Q: What does PBEsol (partly with r2SCAN force constants) + T-matrix and Boltzmann transport give for Sn at the Si position (Sn_Si) in β-silicon nitride (P6₃/m) (q = -2, Sn relaxed off-site to a vacancy–interstitial-like geometry, no electron–phonon scattering, defect density 1e20 cm⁻³, isotropic average) (remark: the same calculation in r2SCAN missed its lab check on dopants that give free carriers; the defect's scattering is probably a little low; this method makes the pure crystal's conductivity far too high)?
A: The added thermal resistivity at 300 K is 13 m K/kW.